SrSiF<sub>6</sub> (space group R-3m) / DFT (r2SCAN) / shear modulus: 32 GPa / Young's modulus: 83 GPa
FeCo4Ni4 (space group I4/mmm) / DFT (r2SCAN) / shear modulus: 83 GPa / Young's modulus: 221 GPa
Cu<sub>3</sub>Li<sub>2</sub>KAs<sub>2</sub> (space group R-3m) / DFT (r2SCAN) / shear modulus: 19.5 GPa / Young's modulus: 47 GPa
Ti2MoCd (space group P4/mmm) / DFT (r2SCAN) / shear modulus: 43 GPa / Young's modulus: 117 GPa
VB<sub>2</sub>O<sub>4</sub> (space group C2/c) / r2SCAN+U / shear modulus: 132 GPa / Young's modulus: 325 GPa
L10 HgTi (space group P4/mmm) / DFT (LDA) / shear modulus: 51 GPa / Young's modulus: 136 GPa
Si<sub>2</sub>Se (space group Cmcm) / r2SCAN+rVV10 / shear modulus: 27 GPa / Young's modulus: 67 GPa
Ga<sub>3</sub>Mn<sub>5</sub>Ge<sub>2</sub> (space group Cmcm) / DFT (r2SCAN) / shear modulus: 51 GPa / Young's modulus: 120 GPa
In<sub>4</sub>Ni<sub>4</sub>Sr<sub>3</sub> (space group I-43m) / DFT (r2SCAN) / shear modulus: 30 GPa / Young's modulus: 77 GPa
Fe<sub>6</sub>ZrGe<sub>4</sub> (space group R-3m) / DFT (r2SCAN) / shear modulus: 62 GPa / Young's modulus: 164 GPa
Ca3AlSb3 (space group Pnma) / DFT (r2SCAN) / shear modulus: 27 GPa / Young's modulus: 65 GPa; vs expt.: shear modulus = 24.6 GPa (speed of sound)
Ga<sub>2</sub>Cu<sub>2</sub>Te<sub>3</sub>S (space group C2) / r2SCAN+rVV10 / shear modulus: 30 GPa / Young's modulus: 79 GPa
Ba2NbO4 (space group I4/mmm) / DFT (r2SCAN) / shear modulus: 55 GPa / Young's modulus: 143 GPa
CdAg<sub>2</sub>Br<sub>4</sub> (space group I-42m) / r2SCAN+rVV10 / shear modulus: 3 GPa / Young's modulus: 8 GPa
CdGe<sub>2</sub>O<sub>5</sub> (space group P-1) / r2SCAN+rVV10 / shear modulus: 68 GPa / Young's modulus: 177 GPa
Pt<sub>2</sub>La<sub>2</sub>O<sub>7</sub> (space group Fd-3m) / DFT (r2SCAN) / shear modulus: 78 GPa / Young's modulus: 206 GPa
AgSbTe (space group C2/m) / r2SCAN+rVV10 / shear modulus: 16 GPa / Young's modulus: 42.2 GPa
PrNaTe<sub>2</sub> (space group R-3m) / r2SCAN+rVV10 / shear modulus: 20 GPa / Young's modulus: 49 GPa
NiCuSe<sub>2</sub> (space group P-1) / DFT (r2SCAN) / shear modulus: 29 GPa / Young's modulus: 76 GPa
IrMoTa<sub>2</sub> (space group Fm-3m) / DFT (r2SCAN) / shear modulus: 122 GPa / Young's modulus: 319 GPa
OsSi<sub>2</sub> (space group Cmce) / DFT (r2SCAN) / shear modulus: 135 GPa / Young's modulus: 336 GPa
ThNi2H6 (space group P6/mmm, no. 191) / DFT (r2SCAN) / shear modulus: 62 GPa / Young's modulus: 161 GPa
RuKP (space group P4/nmm) / r2SCAN+rVV10 / shear modulus: 15 GPa / Young's modulus: 36 GPa
Mn<sub>4</sub>Zr<sub>3</sub>Si<sub>4</sub> (space group Immm) / DFT (r2SCAN) / shear modulus: 98 GPa / Young's modulus: 234 GPa
Rh<sub>5</sub>TiSc<sub>2</sub>B<sub>2</sub> (space group P4/mbm) / DFT (r2SCAN) / shear modulus: 107 GPa / Young's modulus: 275 GPa
Mg2InSbO6 (space group R3) / DFT (r2SCAN) / shear modulus: 88 GPa / Young's modulus: 224 GPa
Zr2Si (space group I4/mcm) / DFT (r2SCAN) / shear modulus: 96 GPa / Young's modulus: 232 GPa
Heusler ZnNi<sub>2</sub>Ge / DFT (PBEsol) / shear modulus: 42 GPa / Young's modulus: 117 GPa
Sc<sub>5</sub>SbS<sub>4</sub> (space group Immm) / DFT (r2SCAN) / shear modulus: 54 GPa / Young's modulus: 136 GPa
Ba<sub>5</sub>As<sub>2</sub>O<sub>2</sub> (space group Ima2) / r2SCAN+rVV10 / shear modulus: 17 GPa / Young's modulus: 46 GPa
WC-type HfS (space group P-6m2) / DFT (r2SCAN) / shear modulus: 101 GPa / Young's modulus: 250 GPa
MgCN2 (space group R-3m) / DFT (r2SCAN) / shear modulus: 31 GPa / Young's modulus: 85 GPa